- cubic perovskite CaSnO3 (Pm-3m), on the lattice of PbSnO3: GGA-PBEsol mean nearest-neighbour distance 2.202 angstrom, average nearest-neighbor distance at the 12-coordinate Ca site 2.875 angstrom
- SnWS3Se, sheet: GGA-PBEsol mean nearest-neighbour distance 2.453 angstrom, separation of the outermost nuclei along the surface normal 3.294 angstrom, length of lattice vector a 3.256 angstrom, lattice parameter b 6.455 angstrom, average nearest-neighbor distance at the 6-coordinate Sn site 2.726 angstrom
- neodymium lanthanum iodide (NdLaI4), ultrathin sheet: GGA-PBEsol mean nearest-neighbour distance 3.315 angstrom, separation of the outermost nuclei along the surface normal 3.726 angstrom, length of lattice vector a 3.869 angstrom, lattice parameter b 7.787 angstrom, average nearest-neighbor distance at the 9-coordinate I site 3.613 angstrom
- BiMnSbSe4, ultrathin sheet: GGA-PBE mean nearest-neighbour distance 2.785 angstrom, separation of the outermost nuclei along the surface normal 10.05 angstrom, length of lattice vector a 4.052 angstrom, mean radius of the first coordination shell around the selenium site 2.835 angstrom
- tantalum vanadium oxide (Ta3VO10) (Pm), lattice fixed to that of Ta3NbO10: GGA-PBEsol mean nearest-neighbour distance 1.877 angstrom, average nearest-neighbor distance at the 6-coordinate V site 1.955 angstrom
- ordered Ge0.25Si0.75O2 (P-4), +3% strain along [100], no Poisson relaxation: GGA-PBEsol mean nearest-neighbour distance 1.635 angstrom, shortest Ge–neighbor distance in the first coordination shell 1.734 angstrom, longest Ge bond length in the first coordination shell 1.738 angstrom
- ordered Hf0.75Zr0.25C (Cmmm), +3% strain along [100], no Poisson relaxation: GGA-PBEsol mean nearest-neighbour distance 2.308 angstrom, shortest Hf–neighbor distance in the first coordination shell 2.300 angstrom, longest Hf bond length in the first coordination shell 2.346 angstrom
- Al4Ga2PAs5 (P3m1), [0001]–[1-100] shear strain: +1.2%: GGA-PBEsol mean nearest-neighbour distance 2.430 angstrom, shortest P–neighbor distance in the first coordination shell 2.381 angstrom, longest P bond length in the first coordination shell 2.412 angstrom